Boltzmann equation in r2SCAN gives rhombohedral In<sub>6</sub>Ti<sub>2</sub>O<sub>13</sub> [R-3, #148] an off-diagonal share of the lattice thermal conductivity at room temperature from r2SCAN Boltzmann transport of 9.53 %, a r2SCAN Boltzmann-transport lattice thermal conductivity anisotropy (highest/lowest direction) at room temperature of 1.02, a lattice thermal conductivity along the least conductive direction at room temperature (BTE, r2SCAN) of 4.66 W/(m·K), a mean phonon Γ/ω at room temperature (r2SCAN BTE) of 2.26 % and a lattice thermal conductivity (κ<sub>xx</sub> + κ<sub>yy</sub> + κ<sub>zz</sub>)/3 at room temperature in r2SCAN of 4.71 W/(m·K).